HSE12s+SOC run on TiNb3C2P2 (space group P3m1) finished: calculated band gap = 0.00 eV